Ge(111) with one H on each top Ge atom, etch step (*Ge)SiCl3 + Cl(g) → *Ge• + SiCl4(g) (Cl• breaking the last Si-Ge back bond, from the Si side), A = 1.25 nm² per surface cell by r²SCAN+rVV10 (remark: not checked against measurements; its electronic state is in doubt) -> desorption energy of the volatile product 0.26 eV
(101) α-cristobalite SiO2 bearing 4.9 OCH3 groups per nm², etch step (*O)3Si(OCH3) + HF(g) + NH3(g) → (*O)2SiF(OCH3) + *OH + NH3(g) (HF breaking the Si-O back bond, with NH3 as the proton's relay), 1.63 nm² slab model by HSE06-D3(BJ)//r²SCAN+rVV10 with a ωB97M-V cluster correction (remark: not checked against measurements; a better way to the gas may need less) -> desorption energy E_des of the volatile product 0.50 eV
Ta(110) with 0.8 Br/nm² on the terrace, etch step *Ta + *Br → TaBr(g) (the Ta is an adatom, and takes Br from the terrace), A = 1.23 nm² per surface cell by r²SCAN+rVV10 (remark: not checked against measurements; the open-shell product is less sure; the product is barely a minimum) -> desorption energy of the volatile product 6.90 eV
α-Al2O3(0001) bearing 5.1 terminal OH and 5.1 bridging OH per nm² (hydroxylated), reaction O-H* + GaMe3 → O-GaMe2* + CH4 (first ligand exchange), lateral cell size 1.37 nm² by RPBE//r²SCAN+rVV10 (remark: not checked against measurements; includes a rearrangement after desorption) -> E_des of the gas-phase product 0.01 eV